First-principles data

Within DFT-r2SCAN, a complex of Lu substituting for Hf and Sn substituting for Hf in monoclinic HfO2 in P2_1/c, No. 14 (lowest-energy configuration for each charge state) (remark: not checked against measurements) is found to have a defect relaxation volume for q = 0 of 6.6 Å³.
Within PBEsol ΔSCF on r2SCAN+rVV10 geometries, a surface Ga atom (bonded to 2 As, and to O of the adsorbate; 0.6 Å below the adsorbate-free surface's top heavy atom) beside adsorbed atomic O on clean GaAs(110) (at a coverage of 0.74/nm²) (remark: its lab check passed, but had no case like this; a bond of the surface opens) is found to have a XPS chemical shift of Ga 2p3/2 from the substrate component of 0.28 eV.
Within ωB97X-D3(BJ), gaseous Se(NH2)(OtBu)⁻ (doublet, anion of: amido(tert-butoxo)selenium) is found to have an interatomic distance d(Se-N) of 1.865 angstrom, an interatomic distance d(Se-O) of 2.478 angstrom and an angle subtended at Se by N and O of 77 deg.
Within r2SCAN on HSE06 geometries, a Si-vacancy complex in C in Fd-3m, No. 227 (charge +1, spin 1/2, about C2h symmetry, nucleus: C with 3 C at 1.51 to 1.53 Å and 1 Si at 2.00 Å, 2.7 Å from the atom with the most spin, mean of 4 alike) is found to have a Voronoi atomic spin population ρ of 0.061 electrons.
Cl diffusion along the Σ11 (113)[1-10] symmetric tilt grain boundary in bcc Mo was studied in DFT-r2SCAN (remark: this method missed its lab check), where its E_seg relative to the most stable bulk Mo site (negative = bound) equals -2.59 eV.
Within DFT-r2SCAN, an In atom (bonded to 6 O; 2.63 Å from the defect) at interstitial H (charge -1; as a hydroxyl; nearest metals In at 2.5 Å, In at 2.6 Å, In at 2.8 Å, In at 2.8 Å and In at 3.0 Å) in amorphous-phase In2O3 (remark: not checked against measurements; a learned potential made the glass; it may ionize in a larger cell; metals trap two of the electrons, and in HSE06 such forms are almost never as stable as charge +1; includes a lasting rearrangement of the glass; without the cell's charged background, about 0.2 eV higher per unit of positive charge; with the core hole its sign may differ) is found to have an initial-state ΔBE(In 1s) vs. the In mean in the defect-free film of -0.21 eV and an initial-state ΔBE(In 1s) vs. the same atom without the defect of 0.08 eV.
An O atom (bonded to 4 In; 3.74 Å from the defect) at an O vacancy (charge 0; the missing O was bonded to 3 In; nearest metals In at 1.6 Å, In at 2.2 Å, In at 2.6 Å, In at 2.8 Å and Ga at 3.0 Å) in a-In-Ga-O (cation ratio In:Ga = 3:1) was studied in HSE06 on r2SCAN geometries (remark: such values missed their lab check; a learned potential made the glass), where its NQCC C_Q for ¹⁷O equals 2.70 MHz.
Within r2SCAN+rVV10, a bilayer of BiTeI (Te-Bi-I from the bottom) in AbC CaB stacking (sites lettered from the bottom, anions in capitals) (remark: not checked against measurements) is found to have an interlayer sliding energy measured from the AbC AbC registry of 89.45 meV per unit cell, an interlayer spacing d (between the facing atomic planes) of 4.072 angstrom and a potential step (top vacuum minus bottom vacuum) of -740.6 mV.
Within HSE06 on r2SCAN+rVV10 geometries, Ca/Ti co-substituted Al0.67Sc0.33N in the layered hexagonal phase, kept flat, with cation-site fractions of 4.17% and 4.17%, respectively (relaxed lattice parameters and positions (zero stress), one Al28Sc16Ti2Ca2N48 SQS, no configurational averaging) (remark: this method missed its lab check) is found to have a computed E_gap (counting any defect levels) of 2.20 eV.
the aqueous cleavage of the Si-O bond of Si(OH)-O at a corner of the cube Si8O12, whose other corners bear H (a cluster model of SiO2) by F⁻ (with 3 extra explicit water molecules and 1 M etchant, via an associative route) was studied in ωB97M-V/SMD//B3LYP-D4 (remark: this method missed its lab check), where its Gibbs energy of activation at 25 °C taken as the largest increase from the reactants or any preceding minimum equals 61.9 kJ/mol, its decadic logarithm of the Eyring–Polanyi rate per bond in s⁻¹ at 25 °C with etchant at 1 mol dm⁻³ equals 1.9 and its log_10 of the second-order transition-state theory rate constant per bond in M⁻¹ s⁻¹ (25 °C, dilute limit) equals 1.9.
Within RPBE//rev-vdW-DF2, SiH2Cl2* dissociation into SiH2Cl* and Cl* on the Si-terminated (112) surface of tetragonal WSi2 with 18.5 preadsorbed W atoms per nm² (in-plane cell area 1.24 nm²) (remark: the surface itself rearranges; an adsorbed state may be short-lived; it may split as it lands; the layer is metastable; only an estimate, as no saddle converged; further bonds break past the saddle) is found to have a barrier height from the adsorbed reactant to the transition state of 0.06 eV.
A free-standing 1.09 nm thick (0001) film of TaSi2 in P6_222, No. 180 (at 300 K, for charge transport in the [10-10] direction in a slab of 5 atomic planes) was studied in PBEsol on rescaled r2SCAN geometries (remark: not checked against measurements), where its Sharvin conductance per width GSh/W at a Fermi-level offset of -0.2 eV equals 7.16 G₀/nm, its Sharvin conductance per width GSh/W at a Fermi-level offset of -0.1 eV equals 7.80 G₀/nm, its Sharvin conductance per width GSh/W at a Fermi-level offset of +0.1 eV equals 8.65 G₀/nm and its Sharvin conductance per width GSh/W at a Fermi-level offset of +0.2 eV equals 7.73 G₀/nm.
Within HSE06-D3(BJ)//r2SCAN+rVV10 with a ωB97M-V cluster correction, the etch step Cl2(g) → Cl (held as an anion, near the surface but with no covalent bond to it) + Cl (on the site's own Si and its neighbour Ge), with the surface's Si-Ge parted (the first reaction of Cl2 near the Si-Ge back bond of (*Ge)2(*GeCl)SiCl; Ge in place of three of the site's Si neighbours) on Si(100)-(2×1), with one Cl on each dimer atom (1.18 nm² cell) (remark: r2SCAN+rVV10 missed its lab check on barriers; another bond may react more easily) is found to have an activation energy from the adsorbed state of 0.98 eV, a ΔETS vs. isolated reactants of 0.81 eV, an activation energy of the reverse reaction of 0.48 eV and an overall energy barrier (largest rise from any state to a later one) of 0.98 eV.
Within DFT-r2SCAN, an In atom (bonded to 6 O; 2.85 Å from the defect) at an O vacancy with one H 3.0 Å away (charge +1; as H on metal; the missing O was bonded to 2 In and 2 Ga; the metals nearest to the vacant site are In at 2.2 Å, Ga at 2.4 Å, Ga at 2.4 Å, In at 2.8 Å and Ga at 3.4 Å) in a-In-Ga-O (cation ratio In:Ga = 1:1) (remark: not checked against measurements; a learned potential made the glass; without the cell's charged background, about 0.2 eV higher per unit of positive charge; with the core hole its sign may differ) is found to have an initial-state ΔBE(In 1s) vs. the In mean in the defect-free film of 0.19 eV and an initial-state ΔBE(In 1s) vs. the same atom without the defect of -0.07 eV.
Within DFT-r2SCAN, an In atom (bonded to 6 O; 3.81 Å from the defect) at an O vacancy holding one H (charge +1; as H on metal; the missing O was bonded to 3 In; nearest metals In at 2.1 Å, In at 2.3 Å, In at 2.5 Å, Zn at 3.4 Å and In at 3.5 Å) in a-InGaZnO (In:Ga:Zn = 5:1:6) (remark: not checked against measurements; a learned potential made the glass; without the cell's charged background, about 0.2 eV higher per unit of positive charge; with the core hole its sign may differ) is found to have an initial-state ΔBE(In 1s) vs. the In mean in the defect-free film of -0.25 eV and an initial-state ΔBE(In 1s) vs. the same atom without the defect of -0.02 eV.
Within r2SCAN on HSE06 geometries, a complex of O substituting for N and H in an interstitial position in h-BN in P6_3/mmc, No. 194 (at the measured lattice, charge +1, spin 1/2, about Cs symmetry, nucleus: B with 3 N at 1.43 to 1.45 Å, 2.97 Å from the atom with the most spin, mean of 2 alike) (remark: in a test radical the isotropic part was over 25% off the all-electron value) is found to have an isotropic ¹¹B hyperfine coupling constant of -4.30 MHz and a dipolar hyperfine coupling T of ¹¹B (A∥ = a_iso + 2T) of -0.86 MHz.
Within r2SCAN with half a core hole, a hydroxyl's O at interstitial H (charge +1) in a-InGaZnO (In:Ga:Zn = 2:1:2) (remark: such values missed their lab check; a learned potential made the glass; some sites aren't minima in HSE06; some sites include a lasting rearrangement of the glass) is found to have a 1σ(E_centroid) for O K-edge XAS over 28 sites of 0.30 eV, a centre of gravity of the oxygen K-edge absorption spectrum over 528–548 eV, with 1 eV broadening and calibration to the measured peak of ZnO, averaged across the 4 sites with 2 In as bonded neighbours of 539.79 eV, a spectral centroid Ec of the O K-edge absorption over 528–548 eV at 1 eV broadening, calibrated using the measured ZnO peak and averaged over the 3 sites with 2 In + 1 Ga coordination of 540.34 eV, a spectral centroid Ec of the O K-edge absorption over 528–548 eV at 1 eV broadening, calibrated using the measured ZnO peak and averaged over the 6 sites with 2 In + 1 Zn coordination of 539.98 eV, a spectral centroid Ec of the O K-edge absorption over 528–548 eV at 1 eV broadening, calibrated using the measured ZnO peak and averaged over the 4 sites with 1 In + 1 Zn coordination of 540.06 eV and a spectral centroid Ec of the O K-edge absorption over 528–548 eV at 1 eV broadening, calibrated using the measured ZnO peak and averaged over the 4 sites with 1 In + 2 Zn coordination of 539.92 eV.
The band of the rock of CH3 bonded to N (the lower in wavenumber of 2 such; 3 modes per cell) at the reacting site after the step SiMe3(NMe2) → SiMe3* + NMe2* on bare InP(110) (in-plane cell area of 1.5 nm²) was studied in rev-vdW-DF2 (remark: not checked against measurements; the product may have lower forms), where its IR band intensity per simulation cell (electric field along the surface normal) equals 0.4 km/mol.
N-on-O substitution near the SiO2/polar GaN interfaces (1.2 Å deep in a-SiO2 on N-face GaN (000-1), interface 2, 2 Si neighbours) was studied in TASK (remark: one site in one model; a metastable level in HSE06; includes a wider rearrangement of the stack; not converged with the cell's size; the same calculation in HSE06 missed its lab check), where its thermodynamic charge-state transition energy (+1/0) from the valence band top of GaN equals 1.82 eV.
the transition state of the gas-phase abstraction Ir(EtCp)(CO)2 + OH → Ir(cyclo[C(CHCH3)CHCHCHCH])(CO)2 + H2O (via the spin-doublet route) was studied in ωB97X-D3(BJ), where its C···H separation in the bond undergoing cleavage equals 1.18 angstrom, its MBO of the breaking C–H bond equals 0.73, its O-H distance (forming bond) equals 1.39 angstrom and its Mayer bond order of the developing oxygen–hydrogen bond equals 0.30.
an O vacancy with extra NH, near the a-La2O3/a-SiO2 interface (in the amorphous La2O3, 0.5 Å away from interface 1) was studied in TASK (remark: one site in one model; a metastable level in HSE06; the glass itself may hold the carrier; the passivant doesn't stay bonded at the defect; includes a wider rearrangement of the stack; an unsure charge correction; its depth differs with its charge; the same calculation in HSE06 missed its lab check), where its (+4/+3) charge transition level above the VBM of amorphous La2O3 equals 0.45 eV.
Within PBEsol on HSE06 geometries, Zr substituting for Y in cubic Y2O3 in Ia-3, No. 206 (charge 0, spin 1/2, on the Y site with 6 O at a mean 2.28 Å, about C3 symmetry, nucleus: Y with 6 O at 2.24 to 2.34 Å, 3.81 Å from the atom with the most spin, mean of 3 alike) (remark: hardly checked against measurements for such a metal; the isotropic part lacks core polarization) is found to have a ⁸⁹Y isotropic hyperfine coupling constant of -4.71 MHz and a ⁸⁹Y uniaxial hyperfine constant (A∥ − a_iso)/2 of -1.16 MHz.
Within r2SCAN ΔSCF on r2SCAN+rVV10 geometries, a surface Pd atom (bonded to 9 Pd, and to Br of the adsorbate; level with the adsorbate-free surface's top heavy atom; one of 3 alike) beside reacted HBr (split into Br (on Pd) and H (on Pd)) on clean Pd(111) (at a coverage of 0.95/nm²) (remark: other products may be lower) is found to have a Pd 3d5/2 BE (vs. EF, one-point calibration to experiment) of 335.08 eV, a XPS chemical shift of Pd 3d5/2 from the substrate component of -0.01 eV, an initial-state term of ΔEB(Pd 3d5/2) relative to the substrate line of -0.15 eV and a final-state term of ΔEB(Pd 3d5/2) relative to the substrate peak of 0.14 eV.
a Ga vacancy near the interface of HfO2 on GaAs(110) (7.1 Å into the GaAs from interface 2, the lower (110) face of GaAs against HfO2, at a site bonded to 4 As) was studied in DFT-HSE06 (remark: one site in one model), where its spin-only total magnetic moment of the supercell, charge state -2 equals 1 μB, its d_min(As–As) across the vacancy, q = -2 equals 3.45 angstrom and its Hirshfeld spin on the main spin-bearing atom, As, q = -2 equals 0.45 μB.